r2SCAN predicts that BaCa2O3 in #164 has a theoretical density of 4.58 g/cm^3, an energy above the lowest-energy combination of other phases of 89 meV atom⁻¹ and an energy of cohesion of 5.43 eV/atom.

PBEsol+DMFT at 600 K, paramagnetic gives Fe2GeO5 in #2 a largest single-axis instantaneous local moment from dynamical mean-field theory of 4.75 Bohr magnetons, a maximum persistent local magnetic moment along one axis in the paramagnetic state (DMFT) of 4.73 Bohr magnetons and a paramagnetic DFT+DMFT gap of 4.2 eV.

derived from DFT (r²SCAN) gives InPS4 in #82 an Eg (r2SCAN starting point of G0W0) of 2.95 eV.

r²SCAN+rVV10 gives BiScTe3 in #160 a mean atomic volume of 32.3 Å3/atom.